DFT results

Q: What does r²SCAN give for Cd3Zn3TeS3Se2 (Cm, no. 8)?
A: The formation energy referenced to the Cm phases of Cd3Zn3S4Se2 and Cd3Zn3Te4Se2 is 9.596 meV per atom.

Task: estimate the r²SCAN result for Cd3Zn3Te3SSe2 (Cm, no. 8).
Answer: formation energy referenced to the Cm phases of Cd3Zn3S4Se2 and Cd3Zn3Te4Se2 20.98 meV per atom